First-principles data

## tetragonal Zr2Ni2GeSi [P4mm]
DFT (PBEsol) results
elastic constant C33: 302.0 GPa
elastic constant C44: 89.15 GPa
unscreened plasma energy averaged over polarisation directions: 2.915 eV
intraband plasma energy for polarisation parallel to the basal plane: 3.199 eV
c-axis Drude plasma frequency: 2.242 eV
direction-averaged resistivity scaling figure of merit (ρ0λ): 17.68 10⁻¹⁶ Ω m²